Computed values

Formula  Space group  System  Functional  Remark  Result
ordered TaMo0.5W0.5S4  #25  -  r²SCAN+D3(BJ)  -  mass per unit volume 6.643 g/cm3; avg. NN distance r_NN 2.421 Å; lattice parameter a 3.254 Å; lattice constant b 12.22 Å; c-axis length 5.646 Å; average distance between Mo and its 6 nearest neighbours 2.418 Å
Sc2FeSiSn  #12  -  SG4  -  density of states N(E) averaged over approximately E_F ± 0.4 eV 0.682 states/eV per atom
Ba2Ag3ZnAl4  P-4m2  neutral Zn vacancy, 40-atom cell  DFT (r2SCAN)  -  mean outward relaxation of the nearest neighbours around the defect 0.010 Å; displacement d_max of the most displaced host atom 0.134 Å
Sr6RhGa2  #157  Vac_{Sr}⁰ (12-fold site), 27-atom cell, from the pure elements  DFT (r2SCAN)  -  defect formation energy 1.25 eV
Au2AgAl  #123  -  SCAN+rVV10  -  density of states N(E) averaged over approximately E_F ± 0.4 eV 0.270 states/eV per atom
MgZn5S5Se  #156  -  DFT (r2SCAN)  -  lattice parameter a 3.874 Å; c-axis length 19.00 Å
SrB2PtO6  #148  Ge_{B}, 12.5% Ge  r²SCAN+D3(BJ)  -  net magnetic moment of the simulation cell (spin only) 1 μB; maximum spin magnetic moment on a single atom 0.628 μB
AlIn5P2As3Sb  #6  -  hybrid DFT (HSE06)  doubtful: it includes the strain energy of another functional's geometry  ΔE_mix vs. Pmm2 In6P2As3Sb and Pmm2 Al6P2As3Sb 7.332 meV per atom
La4NiGa3  #25  -  DFT (r2SCAN)  -  lattice parameter a 4.326 Å; lattice constant b 4.599 Å; c-axis length 10.64 Å
Rb2Te5  #12  -  hybrid DFT (HSE06)  -  calculated bandgap 1.02 eV
ScTiNi2  #123  -  PBEsol+DMFT  -  largest long-lived d-shell local moment in the paramagnetic state 0.137 μB; largest instantaneous d-shell moment m_inst 1.629 μB
Rh3Pt7  -  thin film exposing the (100) face, about 14 Å thick ({110} on the underlying cubic axes)  hybrid DFT (HSE06)  -  calculated bandgap 0.00 eV
Cs3RbBr4F4  Amm2  -  optB86b-vdW  doubtful: it includes the strain energy of another functional's geometry  ΔE_mix vs. I4/mmm RbBrF and I4/mmm CsBrF 5.421 meV per atom
Al7P6As  #160  Vac_{P}⁰ (site 3 of 6), 56-atom cell  DFT (r2SCAN)  doubtful: the moment doesn't fit the electron count, so bands are partly filled on this k-mesh  net magnetic moment of the simulation cell (spin only) 0.778 μB; maximum spin magnetic moment on a single atom 0.074 μB
LaRu2In2B  #123  Vac_{La}⁰, 24-atom cell, from the pure elements  DFT (r2SCAN)  -  defect formation energy 3.21 eV
CaAl2Se4  -  (100) film, about 7 Å thick (on the ordered crystal's own axes), with Te for the outermost Se  DFT (r2SCAN)  -  conduction band minimum below the vacuum level 3.25 eV